First-principles data

crystal, space group, method, 300 K mean free path of conduction electrons [nm]
Al3Rh4Mg, P4/mmm, "phonons alone in PBEsol, at 300 K", 60.8
HfGeTe, P4/nmm, "phonons alone in PBEsol, at 300 K", 16.9
La2Cu2I, P63/mmc, "phonons alone in r2SCAN, at 300 K", 3.0
NiAs-type PbPt, -, "phonons alone in PBEsol, at 300 K", 7.4
NaTi3N4, R-3m, "phonons alone in PBEsol, at 300 K", 1.1
NbP (niobium phosphide), P-6m2, "phonons alone in PBEsol, at 300 K", 18.5
InRuY2, P4/mmm, "phonons alone in r2SCAN, at 300 K", 9.8
NbPbSe2, P63/mmc, "phonons alone in PBEsol, at 300 K", 8.3
Y2MgHfSb2, P-4m2, "phonons alone in r2SCAN, at 300 K", 5.2
RbPd2As2, C2/m, "phonons alone in PBEsol, at 300 K", 6.3
BaIn4, I4/mmm, "phonons alone in PBEsol, at 300 K", 11.9
InPtTh, P-62m, "phonons alone in PBEsol, at 300 K", 7.3
TiCoIrBe, F-43m, "phonons alone in PBEsol, at 300 K", 61.6
TiInS2, R-3m, "phonons alone in r2SCAN, at 300 K", 2.8
delta-YH2, Fm-3m, "phonons alone in PBEsol, at 300 K", 11.7
IrV3B4, I-4m2, "phonons alone in PBEsol, at 300 K", 3.4
AuLuGe, P63mc, "phonons alone in PBEsol, at 300 K", 18.6
Cd2PtPd, P4/mmm, "phonons alone in PBEsol, at 300 K", 36.5
Au2SrKSb2, P-6m2, "phonons alone in PBEsol, at 300 K", 8.1
rock-salt VC, Fm-3m, "phonons alone in PBEsol, at 300 K", 2.3
Zn2IrNi, Fm-3m, "phonons alone in PBEsol, at 300 K", 29.8
GaZnZr, P4/nmm, "phonons alone in PBEsol, at 300 K", 8.9
InZr4C3, R-3m, "phonons alone in PBEsol, at 300 K", 13.3
Laves phase Bi2K, -, "phonons alone in PBEsol, at 300 K", 5.5
LiPt, P-6m2, "phonons alone in PBEsol, at 300 K", 24.5
NiScPH, P-6m2, "phonons alone in PBEsol, at 300 K", 7.5
WTiB2, Amm2, "phonons alone in PBEsol, at 300 K", 18.4
β-ZrSi, Cmcm, "phonons alone in PBEsol, at 300 K", 20.1
Ga2Sr2I, R-3m, "phonons alone in PBEsol, at 300 K", 6.0
Ti2Rh6B, Fm-3m, "phonons alone in PBEsol, at 300 K", 7.7
Co2ScB2, I4/mmm, "phonons alone in PBEsol, at 300 K", 10.8
RuLaSi, P4/nmm, "phonons alone in r2SCAN, at 300 K", 3.1